| Crystal | Space group | Method | Incompressibility [GPa] |
|---|---|---|---|
| Ca2TiSnO6 | Fm-3m, no. 225 | MACE-MPA-0+D3(BJ) (machine-learned potential) | 175 |
| B3PAsSb | P3m1, no. 156 | PBE | 122 |